Simulation summary

optPBE-vdW run on Cu4Si (No. 87) finished: N(E) within ~0.4 eV of EF = 0.270 states/eV per atom
PBEsol run on B2 VRu finished: N(E) within ~0.4 eV of EF = 1.618 states/eV per atom
HSE06 run on Sc6CoNi3Zn2 (I4mm), +1.6% biaxial strain in the (001) plane, other dimensions held finished: N(E) within ~0.4 eV of EF = 0.502 states/eV per atom, E(ε) − E(0) = 6.256 meV/atom, average in-plane normal stress (+ tensile, − compressive) = 3.678 GPa
BLYP run on famatinite Cu3SbS4 (I-42m) finished: N(E) within ~0.4 eV of EF = 0.539 states/eV per atom
r2SCAN run on In4N3Sb (No. 25) finished: N(E) within ~0.4 eV of EF = 0.163 states/eV per atom
r2SCAN+rVV10 run on Ti2TaAlC2 (No. 156) finished: N(E) within ~0.4 eV of EF = 0.313 states/eV per atom
PBEsol run on HfW2C2 (No. 12) finished: N(E) within ~0.4 eV of EF = 0.424 states/eV per atom
LDA run on W2NbMo (No. 2) finished: N(E) within ~0.4 eV of EF = 0.466 states/eV per atom
optB88-vdW run on Mn2AlSi (No. 71) finished: N(E) within ~0.4 eV of EF = 0.628 states/eV per atom, near-EF spin polarization = -40.64 %, maximum local spin moment = 1.928 μ_B
r2SCAN run on MgY2Cu (No. 65) finished: N(E) within ~0.4 eV of EF = 0.779 states/eV per atom
HSE06 run on ZrMoCN (P-6) finished: N(E) within ~0.4 eV of EF = 0.363 states/eV per atom
TM run on TiCrSe2 (No. 162) (remark: doubtful) finished: N(E) within ~0.4 eV of EF = 0.685 states/eV per atom, near-EF spin polarization = -9.59 %, maximum local spin moment = 3.381 μ_B
optB86b-vdW run on CaZn2Al2 (No. 69) finished: N(E) within ~0.4 eV of EF = 0.354 states/eV per atom
HISS run on MnFePt2Ni8 (No. 12) finished: N(E) within ~0.4 eV of EF = 0.230 states/eV per atom, near-EF spin polarization = -16.34 %, maximum local spin moment = 4.380 μ_B
r2SCAN+D3(BJ) run on Pt5S3Se5Te2 (P3m1), at 2 GPa finished: N(E) within ~0.4 eV of EF = 0.250 states/eV per atom
PBEsol run on TaTi3C2 (No. 164) finished: N(E) within ~0.4 eV of EF = 0.806 states/eV per atom, highest Γ-point phonon frequency of the simulation cell = 719.0 cm⁻¹, E_mix (ref. Ti2C and Ta2C, both P-3m1) = 8.987 meV/atom
SCAN+rVV10 run on WTe3Se8 (No. 166), P = 4 GPa finished: N(E) within ~0.4 eV of EF = 0.369 states/eV per atom
HSE06 run on ZrTi5N6 (No. 123) finished: N(E) within ~0.4 eV of EF = 0.312 states/eV per atom
r2SCAN+D3(BJ)-ATM run on Ti3O (R-3c) finished: N(E) within ~0.4 eV of EF = 0.664 states/eV per atom
HSE12s run on TiAl (Pnma) finished: N(E) within ~0.4 eV of EF = 0.436 states/eV per atom
r2SCAN+rVV10+SOC run on Nb3MoW (Cmcm) finished: N(E) within ~0.4 eV of EF = 0.836 states/eV per atom, E_mix (ref. Nb3Mo2 and Nb3W2, both I4/mmm) = 1.817 meV/atom
LDA run on Mg5CdPt4Au2 (I4/mmm), at 5 GPa finished: N(E) within ~0.4 eV of EF = 0.234 states/eV per atom
WC run on GeAs2 (Pa-3) finished: N(E) within ~0.4 eV of EF = 0.363 states/eV per atom
HSEsol run on Zr4ZnGa (No. 97) finished: N(E) within ~0.4 eV of EF = 0.612 states/eV per atom
LDA run on TiMo2Ni9 (Fmmm) finished: N(E) within ~0.4 eV of EF = 0.691 states/eV per atom
optB88-vdW run on Ga7P2N2Sb3 (R3m) finished: N(E) within ~0.4 eV of EF = 0.132 states/eV per atom
PBEsol run on HfTi4Se10 (P-3m1), on the lattice of HfZr4Se10 finished: N(E) within ~0.4 eV of EF = 0.524 states/eV per atom
PBEsol run on Ti4MgCd (No. 65) (remark: doubtful: the average over energy may be far from the value at the Fermi level itself, and can even change the other way) finished: N(E) within ~0.4 eV of EF = 0.752 states/eV per atom
HSE06 run on TaV (No. 123), (3+3) SL finished: N(E) within ~0.4 eV of EF = 1.110 states/eV per atom
AM05 run on Cu3Sn (No. 71) finished: N(E) within ~0.4 eV of EF = 0.238 states/eV per atom
HSE06 run on HfZrAsN (No. 160) finished: N(E) within ~0.4 eV of EF = 0.086 states/eV per atom
PBEsol run on MgMnPt2 (No. 47), +1.5% uniaxial deformation along [110] finished: N(E) within ~0.4 eV of EF = 0.384 states/eV per atom, highest Γ-point phonon frequency of the simulation cell = 309.9 cm⁻¹, maximum local spin moment = 3.875 μ_B, E(ε) − E(0) = 1.447 meV/atom, tension-positive uniaxial stress = 1.890 GPa